Simulation summary

monoclinic La₅TlSe₂S₂ in Cm, #8 was studied in PBEsol, where its average volume per atom equals 27.4 Å³ per atom.
Within vdW-DF3-opt2, tetragonal AgCu in P4/nmm, #129 (remark: doubtful: it includes the strain energy of another functional's geometry) is found to have an E_f of 0.04 eV per atom.
monoclinic Ba₅Bi₂O₂ in C2/m, #12 was studied in r2SCAN, where its average volume per atom equals 35.1 Å³ per atom.
orthorhombic TaIr₅ in Cmmm, #65 was studied in r2SCAN, where its DOS within ~0.4 eV of EF equals 0.641 states/eV per atom.
Within vdW-DF, a sheet of GaSe2 is found to have an electron affinity (EA) of 3.57 eV.
Se substituting for Zn (SeZn) in monoclinic ZnMoO₄ in P2/c, #13 (1 in every 4 substituted) was studied in r2SCAN (remark: doubtful: two programs disagree under PBEsol), where its maximum spin magnetic moment on a single atom equals 0.478 μB.
Within r2SCAN, Ba2MnO4 in I4/mmm (remark: not the ground state) is found to have an E_f of -2.66 eV per atom.
YBi2ScO6 in P1 was studied in AM05 (remark: doubtful: it includes the strain energy of another functional's geometry), where its E_mix (ref. Y₃ScO₆ and Bi₃ScO₆, both R3̄) equals 10.29 meV atom⁻¹.
monoclinic In₂Sb₄S₈ClF in Cm, #8 was studied in HSE06+D3(BJ), where its calculated VBM–CBM gap equals 2.14 eV.
The (100) face of orthorhombic Ru₃Ir in Pmmn, #59 (d_slab = 8.5 Å) was studied in PBEsol, where its workfunction equals 5.30 eV.
monoclinic YAgS₂ in C2/m, #12 was studied in PET-OMAD-S+D3(BJ) (machine-learned potential), where its average volume per atom equals 21.3 Å³ per atom.
Within r2SCAN, the neutral Ti vacancy (VTi) (site 3 of 3) in tetragonal Ti₃Nb₂CN₄ in I4mm, #107 (50 atoms per supercell) is found to have a mean outward displacement of first-shell atoms from the defect site of 0.076 Å and a max. displacement of host atoms of 0.147 Å.
Within BLYP, the (001) surface of WSi2O6 in C2/c (4.8 Å film) (remark: doubtful: it includes the strain energy of another functional's geometry) is found to have a surface formation energy of 0.91 J m⁻².
The (110) face of tetragonal Ge₃Si in I4̄2d, #122 (4.0 Å thick hydrogen-passivated film) was studied in HSE06, where its calculated VBM–CBM gap equals 2.79 eV.
Mg2ScTi3S8 in R-3m was studied in LDA (remark: doubtful: the average over energy may be far from the value at the Fermi level itself, and can even change the other way), where its DOS within ~0.4 eV of EF equals 0.696 states/eV per atom.
Within HSEsol, a neutral Sc vacancy in Sc2CoSi2 in P4/mbm (30-atom cell) is found to have a DOS within ~0.4 eV of EF of 0.450 states/eV per atom.